Computed values

Pt(MeCp)Me3 adsorbed on bare NiAl(110), molecular adsorption, coverage 1.08 nm⁻² | r2SCAN+rVV10 | closest-contact distance between adsorbate H and surface Ni atoms not bonded to each other: 2.74 Å | largest adsorption-induced change in Pt-C bond length: 0.024 Å | largest change in C-C bond length on adsorption: 0.012 Å